Computed values

With HSE06@PBE, we obtain for an atomically thin sheet of indium monoselenide (InSe) an IP of 6.38 eV.
With DFT (PBEsol), we obtain for a sheet of ZrTi2SnS8 (+1% biaxial strain in its plane) an IP of 6.23 eV.
Calculations on an atomically thin sheet of phosphorus (P) (in-plane εxx = εyy = -0.8%) with vdW-DF-C09 yield an IP of 4.95 eV.
Calculations on a sheet of InGaSeTe with DFT (PBEsol) (remark: doubtful) yield an IP of 5.45 eV.